DFT results

Crystal & Case & Functional & Remark & Lowest-energy charge state throughout the monolayer WS$_2$ gap [e] \\
\hline
O dangling bond with two Hf back bonds close to the interface of amorphous HfO$_2$ on monolayer WS$_2$ & 1.5 Å into the amorphous HfO2 from interface 2 & r²SCAN+rVV10 & one site in one model; shallow levels aren't counted & -1 \\